Al2AsSe [#123], (001) face by DFT (r2SCAN) -> E_surf 0.41 J/m²
La12Ni6Ga [Im-3], (211) surface, no spin by DFT (r2SCAN) -> E_surf 0.87 J/m²
V6GeSi [#200], (110) face by DFT-PBEsol -> E_surf 2.78 J/m²
Ca2ZnAsN [#11], (100) face by DFT (r2SCAN) -> E_surf 0.78 J/m²
Fe4Co [#139], (102) face by DFT (r2SCAN) -> E_surf 2.74 J/m²
L12 NdPt3, (211) face by DFT (LDA) -> E_surf 1.86 J/m²
Zr2Si [#140], (110) face by DFT (r2SCAN) -> E_surf 2.32 J/m²
Pd13B2 [P-1], (011) surface by DFT (r2SCAN) -> E_surf 1.64 J/m²
Co4Ni [I4/m], (312) surface by DFT (r2SCAN) -> E_surf 2.62 J/m²
Pd3Te [#82], (110) face by DFT (r2SCAN) -> E_surf 0.64 J/m²
HgO2 [#12], (20-3) face by DFT (r2SCAN) -> E_surf 0.28 J/m²
Cr3GeN [#113], (110) face by DFT (r2SCAN) -> E_surf 1.38 J/m²
SbSe2 [C2/m], (31-2) surface by r²SCAN+D4 -> E_surf 0.34 J/m²
Hf2Ta2C3 [C2/m], (201) surface by DFT (r2SCAN) -> E_surf 2.59 J/m²
Mg17Zn9MoO27 [#160], (11-1) face by DFT (r2SCAN) -> E_surf 0.82 J/m²
ScTi2Co3 [P4/mmm], (111) surface by DFT (r2SCAN) -> E_surf 2.34 J/m²